Computed values

We ran AM05 on Sc3Al2N5 (R-3m) (-4.5% biaxial strain in the (0001) plane) and found that its volume is 9.3 Å^3/atom. When As1 Cr2 P1 (P-6m2) (at 3 GPa) is calculated with optB88-vdW, the total magnetic moment per atom is 1.07 μB/atom.